Computed values

Compound, Symmetry, Case, Functional, Remark, Result
Ta4Ni3PtSi4, P-43m, -, mBEEF, -, "density of states within about 0.4 eV of the Fermi energy 0.778 states/eV per atom; energy of mixing ΔE_mix (reference states: TaPtSi and TaNiSi, both in space group F-43m) -6.457 meV atom⁻¹"
HfMnIr2Co2Al2, P-4m2, "neutral Hf vacancy, 32-atom cell", N12, -, density of states within about 0.4 eV of the Fermi energy 0.585 states/eV per atom; near-E_F spin polarization 18.40 %; net spin magnetization integrated over the cell 19.2 μB; maximum local spin moment 3.063 μB
GaCaI3 (110), C2/m, 6.5 Å film, r2SCAN, -, average distance from each atom to its closest neighbor 2.990 Å; geometric slab thickness excluding atomic radii 6.287 Å; shortest nearest-neighbor distance 2.872 Å
NbTiGe, P4/nmm, "substitutional manganese on the titanium site (Mn_Ti), 1 in 8", PBEsol, -, ΔE_sub 0.44 eV
plutonium(III) hydride, P-3m1, "substitutional zirconium on the plutonium site (Zr_Pu), 1 in 12", r2SCAN, doubtful: it includes the strain energy of another functional's geometry, ΔE_sub 0.88 eV
Cu3TiO4 (010), Cm, 4.4 Å film, PBEsol, -, surface formation energy 0.78 J m⁻²
GaAuZr (11-20), P63mc, 4.4 Å film, HSE06, doubtful, density of states within about 0.2 eV of the Fermi energy 0.608 states/eV per atom
yttrium zirconate (010), C2/m, 14.1 Å film, r2SCAN, -, IP 5.91 eV